First-principles data

Formula  System  Theory  Remark  Stable charge state at the VBM of InP [e]  q(EF = E_CBM), InP [e]
phosphorus vacancy near the interface of Al2O3 with the In-terminated (001) surface of InP  d = 2.0 Å from interface 1 on the InP side, upper InP (001) face with cation termination contacting Al2O3, 4×In coordination  hybrid DFT (HSE06)  one site in one model; shallow levels aren't counted; includes a wider rearrangement of the stack; a charge may be bound only by the small cell  1  -1